First-principles data

Calculations on In2GaScN4 in Pm with rSCAN yield an electron effective mass of 0.19 m_0.